Computed values

1. Zr2Nb2CN (P2/m), on the lattice of Zr2Mo2CN: DFT-PBEsol density of states within about 0.2 eV of the Fermi level 0.604 states/eV per atom, Drude plasma energy (mean over directions) 3.540 eV, resistivity times mean free path, ρλ (mean over directions) 14.30 10⁻¹⁶ Ω m²
2. tetragonal ordered SrTe0.25Se0.75 (P4/mmm, no. 123): r2SCAN+D3(BJ) hole mass (harmonic mean over directions) 0.422 m_e